Crystal	Symmetry	System	Method	Remark	Result
amorphous In-Ga-Zn oxide (In:Ga:Zn = 3:1:2)	-	O atom (bonded to 2 In and 1 Zn at 1.90 to 2.06 Å), defect-free, quenched sample 1	r²SCAN with semicore states	such values missed their lab check; a learned potential made the glass	oxygen-17 quadrupolar coupling C_Q 5.35 MHz
alpha-trisilicon tetranitride	P31c, no. 159	Ti at an interstitial site	r2SCAN meta-GGA	the spin is unsure; a lower state may be missing; this charge state isn't settled	on-site magnetic moment of Ti in the +3 charge state, integrated over the PAW sphere 0.95 μ_B; on-site magnetic moment of Ti in the +2 charge state, integrated over the PAW sphere 1.66 μ_B; on-site magnetic moment of Ti in the +1 charge state, integrated over the PAW sphere 2.15 μ_B; on-site magnetic moment of Ti in the -3 charge state, integrated over the PAW sphere 0.86 μ_B
α-cristobalite SiO2(101) with 4.9 single silanols per nm²	-	band of the C-C stretch of CH bonded to two C and Hf (mixed with the bend of CH bonded to two C and Hf; C-C stretch of CH3 bonded to C; the 3rd highest in wavenumber of 3 such; 2 modes per cell) at the reacting site after the step O-H* + Hf(MeCp)2Me(OMe) → O-Hf(MeCp)2(OMe)* + CH4, 1.6 nm² cell	r²SCAN+rVV10	such values missed their lab check in r2SCAN+rVV10; the product may have lower forms	harmonic wavenumber of the lowest mode in the band 1258 cm-1; ν̃_harm of the band's highest-wavenumber component 1274 cm-1
Si(001)-(2×1):H surface	-	band of the bend of SiH bonded to two Si (the higher in wavenumber of 2 such; one mode per cell) at the reacting site after the step H* + H* → H2(g) (with both atoms from the first of two neighbouring top atoms that aren't dimerised (SiH-H and SiH-H); each site atom also has an outer H), cell covering 2.4 square nanometres	GGA-PBEsol	not checked against measurements; the product may have lower forms	integrated IR absorption intensity per cell, polarised along the surface normal 0.0 km/mol
an O vacancy in amorphous In-Ga-Zn oxide (In:Ga:Zn = 1:1:4)	-	mean over sites	HSE06 hybrid DFT	a learned potential made the glass; probably too shallow; leaves out levels buried in the valence band, so may be too shallow; some of its traps are shallow in r2SCAN, and may ionise in a larger cell	Ed − EC (filled KS defect level), q = 0 -1.41 eV
amorphous phase of In-Ga-Zn-O with 2:1:1 cation stoichiometry	-	Ga atom (bonded to 5 O at 1.85 to 1.97 Å), quenched structure 1, no defects	r2SCAN meta-GGA	such values missed their lab check; a learned potential made the glass	NQCC C_Q for Ga-71 7.2 MHz; ηQ 0.54
gaseous La(OH)2⁺	-	singlet, cation of: dihydroxolanthanum	ωB97X-D3(BJ)	-	central atom–ligand distance d(La–O) 2.089 angstrom; θ(O–La–O) 112 deg
Ir(111), with a quarter layer of O in fcc hollows (2×2)	-	O atom (bonded to C) of intact adsorbed CO, coverage 0.98 per nm²	r²SCAN ΔSCF on r²SCAN+rVV10 geometries	not checked against measurements	O 1s core-electron binding energy shift (ΔCEBE) relative to O bound to C in an isolated CO molecule once the adsorbate-free substrate's work function is added -4.83 eV; initial-state component of the O 1s binding energy shift with respect to O bound to C in gaseous CO, vacuum-referenced by adding the adsorbate-free surface's work function -0.18 eV; core-hole screening part of the O 1s CLS relative to O bonded to C in an isolated CO molecule, with the pre-adsorption surface work function added to the binding energy -4.65 eV
neutral Co atom interacting with a neutral Zn atom in vacuum	-	most stable electronic state found within the spin-unrestricted approach	scalar-relativistic r²SCAN	-	net number of unpaired spins at a separation of 0.6 Å 1; net number of unpaired spins at a separation of 0.7 Å 1; net number of unpaired spins at a separation of 1 Å 1; net number of unpaired spins at a separation of 1.1 Å 1; net number of unpaired spins at a separation of 1.2 Å 1; net number of unpaired spins at a separation of 1.3 Å 1
single Mn atom on freestanding monolayer h-BN with one N vacancy	-	where the adatom comes to rest from above, 2D periodic sheet model with 71 atoms	r²SCAN+rVV10	-	E_HOMO vs. vacuum level on the side with the atom -3.65 eV; E_LUMO − E_vac (atom side) -2.64 eV
gas-phase ion-pair formation e⁻ + TaCpCl4 → TaCpCl3⁺ + Cl⁻ + e⁻	-	-	B2GP-PLYP-D3(BJ)//ωB97X-D3(BJ)	not checked against measurements	0 K thermochemical limit for the reaction 6.15 eV
B2 ruthenium monoaluminide	Pm-3m, no. 221	Al-site Sc	r2SCAN meta-GGA	not checked against measurements	isotropic elastic dipole (positive for lattice expansion) 8.5 eV
AbC AcB-stacked antiparallel bilayer PtS2	-	layers pressed together at 4 GPa, registry given from bottom to top, anions as capital letters	DFT-LDA	not checked against measurements	valence band maximum with respect to the top-surface vacuum level -5.613 eV; conduction band minimum relative to the top vacuum level -4.838 eV
SiBr4 adsorbate on the silicon-terminated (112) face of tetragonal-phase WSi2	-	-	detailed balance with unit sticking on rev-vdW-DF2	this method missed its lab check on binding energies	log10(k_des/s⁻¹) at 200 °C 11.6; log10(k_des/s⁻¹) at 300 °C 12.4; log10(k_des/s⁻¹) at 400 °C 12.9
3C-carborundum	F-43m, no. 216	Si-site K	r2SCAN meta-GGA	the spin is unsure	no. of unpaired electrons for defect charge 0 3; no. of unpaired electrons for defect charge -1 2; on-site magnetic moment of K in the 0 charge state, integrated over the PAW sphere 0.24 μ_B; on-site magnetic moment of K in the -1 charge state, integrated over the PAW sphere 0.19 μ_B
amorphous Ga2O3 (a-Ga2O3)	-	Ga atom (bonded to 5 O; 2.85 Å from the defect) at interstitial H (charge -1; as H on metal; nearest metals Ga at 1.6 Å, Ga at 2.8 Å, Ga at 2.9 Å, Ga at 3.0 Å and Ga at 3.2 Å)	r2SCAN meta-GGA	not checked against measurements; a learned potential made the glass; usually not the lowest form at this charge; without the cell's charged background, about 0.2 eV higher per unit of positive charge; with the core hole its sign may differ	Ga 1s binding energy shift without final-state effects, relative to the Ga average in the defect-free film 0.67 eV; defect-induced initial-state shift in the Ga 1s binding energy of the same atom -0.25 eV
aqueous cleavage of the Si-Si bond of Si(SiH3)(CH3)(OH)-SiH3 (a cluster model of silicon with carbon) by HF	-	plus 3 explicit H2O, etchant conc. 1 M, proceeding associatively	LC-ωPBE-D3(BJ)/SMD//B3LYP-D4	this method missed its lab check	reactant-complex free energy at 25 °C, referenced to the free reactants 18.5 kJ/mol; free energy of TS1 with respect to the isolated reactants at 25 °C (Si–F formation with 2 H transfers) 79.1 kJ/mol; ΔGIM relative to the sum of the isolated reactants (adduct intermediate, T = 25 °C) 76.4 kJ/mol; Gibbs free energy change from the separate reactants to transition state 2 (Si–Si bond rupture with 2 H transfers) at 25 °C 103.1 kJ/mol; Gibbs free energy of the product complex relative to the separated reactants at 25 °C -89.5 kJ/mol
aluminium nitride	-	complex of N-site O and an Al monovacancy, charge -1, spin 1/2, about C1 symmetry, nucleus: N with 3 Al at 1.80 Å, 3.45 Å from the atom with the most spin	HSE06 hybrid DFT	-	Np↑ − Np↓ in the atom's PAW sphere 0.034 electrons
amorphous In-Ga-Zn oxide (In:Ga:Zn = 5:1:3)	-	O atom (bonded to 3 In and 1 Zn at 1.99 to 2.27 Å), defect-free, quenched sample 1	r2SCAN meta-GGA	such values missed their lab check; a learned potential made the glass	oxygen-17 quadrupolar coupling C_Q -2.34 MHz; ηQ 0.70
3L-WS2 in the AbA/BcB/CaC configuration	-	site order bottom to top, uppercase = anion, E_ext = D/ε0 along +z (up), fixed ions	HSE06 on r²SCAN+rVV10 geometries	not checked against measurements	theoretical energy band gap for an external field strength of -2 V/nm 1.565 eV; theoretical energy band gap for an external field strength of 0 V/nm 1.749 eV; theoretical energy band gap for an external field strength of 2 V/nm 1.428 eV
amorphous HfF4	-	reaction Hf* + 4 F* + 2 SiCl4(g) → Hf vacancy + HfF2Cl2(g) + 2 SiFCl3(g) at a top Hf atom (originally bonded to 6 F), 1.39 nm² cell	RPBE//r²SCAN+rVV10	r2SCAN+rVV10 missed its lab check on which materials etch; one site of one small amorphous model	overall energy of reaction per atom etched 0.22 eV
polar orthorhombic hafnium(IV) oxide	Pca2_1, no. 29	complex of O-site C and H at an interstitial site, ground-state structure at each charge state q	HSE06 hybrid DFT	not checked against measurements	ΔV_rel (q = -3, EF = EV) 12.1 Å³; relaxation volume ΔV_rel of the -3 charge state, Fermi energy at the conduction band edge 7.9 Å³; sensitivity of the defect formation energy to biaxial tensile strain in the (001) plane, charge state -3, electron chemical potential at the VBM -151 meV/%; dE_f/dε (uniaxial stress ∥ [100], tensile ε > 0, q = -3, EF = E_VBM) 17 meV/%
gaseous Nb(O)H2⁺	-	triplet, rearranged, cation of: dihydridooxoniobium	ωB97M-V//ωB97X-D3(BJ)	a ground state's spin is unsure	electronic energy difference (singlet minus triplet) 0.05 eV
bare (110) face of tungsten	-	reaction Hf(NMe2)4 → C8H23HfN4* + H* (by C-H scission; Hf(NMe2)4 = tetrakis(dimethylamido)hafnium) at a full inhibitor layer of butanal (bound by butanal → C4H7O* + ½ H2; 4.0 per nm²), 1.48 nm² periodic slab, gas held at 10 Pa	transition-state theory on optB88-vdW//r²SCAN+rVV10	not checked against measurements; a product has no bond to the surface, and might desorb; an unconfirmed saddle; assumes that the H is carried off; with estimated vibrations	common logarithm of the net per-site reaction rate in s⁻¹ at 150 °C, competition from other reactions ignored -12.0; common logarithm of the net per-site reaction rate in s⁻¹ at 250 °C, competition from other reactions ignored -11.0; common logarithm of the net per-site reaction rate in s⁻¹ at 350 °C, competition from other reactions ignored -10.3